DFT results

ScCo2NiB (P4/mmm) by DFT-r2SCAN → mean interband ε2 from 800 to 2500 nm 29
Pd3TiSe4 (P-43m) by r²SCAN+rVV10 → mean interband ε2 from 800 to 2500 nm 23
Hf4SnGe (P4/mcc) by DFT-r2SCAN → mean interband ε2 from 800 to 2500 nm 24
Ir2Ga9 (Pc) by DFT-r2SCAN → mean interband ε2 from 800 to 2500 nm 32
Y8Ge3AsTe3 (R-3m) by r²SCAN+rVV10 → mean interband ε2 from 800 to 2500 nm 11
ZrCo2Pt (P4/mmm) by DFT-r2SCAN → mean interband ε2 from 800 to 2500 nm 17
AlTi4N2S (P-6m2) by DFT-r2SCAN → mean interband ε2 from 800 to 2500 nm 33
NdRh3Si2 (P6/mmm) by DFT-r2SCAN → mean interband ε2 from 800 to 2500 nm 28